At the r²SCAN+rVV10 level, the reaction O-H* + SiCl4 → O-SiCl3* + HCl (first ligand exchange) on bixbyite-phase In2O3(111) with a hydroxyl coverage of 3.4 bridging OH per nm² (1.78 nm² supercell) (remark: this method missed its lab check on barriers; a barrierless path may exist; a higher saddle may lie on the way; the saddle covers only a later part of the step) shows an activation barrier from the start of the path of 0.06 eV, a relative energy of the TS (separated reactants = 0) of -1.43 eV and an effective activation barrier E_eff (maximum height of any state above any preceding state, desorption included) of 0.45 eV.
According to r²SCAN+rVV10 on r²SCAN geometries, iridium interstitial in amorphous Hf2Si2O5N2 (charge state 0, averaged over cells) (remark: not checked against measurements; a learned potential made the glass) has an effective migration barrier over 10 Å, measured from the lowest site of 3.11 eV.
At the DFT-HSE06 level, the complex formed by a hafnium-for-aluminum substitution and an oxygen-for-nitrogen substitution in wurtzite aluminum nitride (q = -1, S = 1/2, approximate Cs symmetry) shows a total spin-up minus spin-down population of the Al atoms of 0.32 electrons, a total spin-up minus spin-down population of the Hf atoms of 0.41 electrons, a total spin-up minus spin-down population of the N atoms of 0.25 electrons and a total spin-up minus spin-down population of the O atoms of 0.02 electrons.
According to a mean-field microkinetic model on optB88-vdW//rev-vdW-DF2 (worse than guessing on published processes), thermal ALD of CuAl on Al/Cu-terminated η2-CuAl(001) (axes b < c < a) from [CuI]3, then AlH3(N(CH3)3) (doses: 10 Pa for 2 s then 100 Pa for 10 s, with 5 s purges) (remark: this model missed its lab check; growth may be false or begin too cold, as the functionals may put it too far downhill; growth from the precursor alone may be false; unlimited, CVD-like growth from an endless supply of gas, off the film's composition, with solid CuI favoured; the amount may depend on the film's assumed reach; the co-reactant alone keeps depositing its own metal) has a net Al deposition per ALD cycle at 200 °C of 180000 atoms/nm² and a net Cu deposition per ALD cycle at 200 °C of 230 atoms/nm².
According to PBEsol ΔSCF on r²SCAN geometries, the complex formed by a beryllium-for-aluminum substitution and a silicon-for-aluminum substitution in zinc-blende aluminum arsenide in F-43m (charge 0, atom: As with 1 Be at 2.35 Å, 1 Si at 2.38 Å and 2 Al at 2.49 Å, 2.4 Å from the defect) (remark: such values missed their lab check; one k-point can split like atoms by about 0.3 eV) has an As 3d core-level binding energy shift from the defect-free crystal of 0.21 eV.
According to r²SCAN + one-dimensional multiphonon theory with HSE06 coupling, a nitrogen antisite on the oxygen site in sinoite (disilicon dinitride oxide) (total spin moment of 1 μB in the 0 charge state and 0 μB in the -1 charge state) (remark: from an extrapolated curve; other routes probably dominate; near or past the s-wave limit, so it only shows fast capture; such values missed their lab check badly, and real capture can be far faster) has a σp(T = 300 K) for direct multiphonon capture of a hole at a defect of charge -1 of 1.3e-13 cm².
At the transition-state theory with Eckart tunneling on r²SCAN-D4//ωB97X-D3(BJ) level, the exchange reaction NbBr5(g) + SiH2I2(g) → NbBr4I(g) + SiH2BrI(g) (remark: not checked against measurements) shows a log10 rate constant (cm3 molecule-1 s-1, 100 °C, high-P limit) of -26.3, a log10 rate constant (cm3 molecule-1 s-1, 200 °C, high-P limit) of -24.1, a log10 rate constant (cm3 molecule-1 s-1, 300 °C, high-P limit) of -22.6 and a log10 rate constant (cm3 molecule-1 s-1, 400 °C, high-P limit) of -21.6.
According to r²SCAN+rVV10//rev-vdW-DF2, the reaction Ru(cyclo[CCHCHCHCH])(Cp)* → Ru(Cp)* + cyclo[CCHCHCHCH]* on Al/Ru-terminated RuAl(110) (remark: the same calculation in rev-vdW-DF2 missed its lab check; an adsorbate's ring lies on the surface, and has nearly left its metal; the barrier may be too low, as DFT didn't follow the whole path; the slab's lower magnetic state isn't used) has a forward activation barrier from the adsorbed reactant of 0.67 eV.
According to r²SCAN ΔSCF on r²SCAN+rVV10 geometries, a C atom (in C12H10Co2O6; bonded to O and Co; one of 5 alike) of reacted dicobalt hexacarbonyl tert-butylacetylene (rearranged) on OH-terminated m-ZrO2(-111) (4.5 bridging OH nm⁻²) (adsorbate coverage of 0.75 per nm²) (remark: its lab check passed, but had no case like this; other products may be lower; less sure, as electrons probably drifted into a level that the hole pulls down) has a C 1s core-level binding energy (CLBE, from the surface's pre-adsorption vacuum level, aligned to one measured peak) of 292.32 eV.
According to DFT-r2SCAN, an O atom (bonded to 4 Zn; 3.84 Å from the defect) at an O vacancy (charge +2; the missing O was bonded to 1 In and 3 Zn; nearest metals Zn at 2.2 Å, Zn at 2.2 Å, In at 2.6 Å, Zn at 2.6 Å and Zn at 3.5 Å) in amorphous In-Zn mixed oxide with a molar In-to-Zn ratio of 1:3 (remark: not checked against measurements; a learned potential made the glass; without the cell's charged background, about 0.2 eV higher per unit of positive charge; with the core hole its sign may differ) has an initial-state O 1s binding energy relative to the average for oxygen in the defect-free film of -0.18 eV and an initial-state ΔBE(O 1s) vs. the same atom without the defect of 0.10 eV.
At the harmonic transition-state theory on r²SCAN+rVV10//rev-vdW-DF2 level, AlI3* → AlI2* + I*, Al/Sc-terminated Al3Sc(111), 2.5 Me-amd nm⁻² precoverage (2.03 nm² cell, Me-amd: N,N'-dimethylacetamidinate) (remark: the same calculation in rev-vdW-DF2 missed its lab check on clean surfaces' barriers; may be too fast, as any rise to the separated fragments isn't counted) shows a log10 of the reactive sticking probability at 300 °C, assuming no blocking by the layer of 0.0.
At the HSE06 on r²SCAN geometries level, an O atom (bonded to 1 In, 1 Ga and 2 Zn; 2.90 Å from the defect) at an O vacancy holding two H (charge 0; as two H on metals; the missing O was bonded to 1 Ga and 3 Zn; nearest metals Ga at 1.6 Å, Zn at 2.1 Å, Zn at 2.2 Å, Zn at 2.7 Å and Zn at 3.4 Å) in amorphous mixed oxide of indium, gallium and zinc in the atomic proportions 1:3:6 (remark: such values missed their lab check; a learned potential made the glass) shows a ¹⁷O quadrupole coupling constant (C_Q) of -2.94 MHz.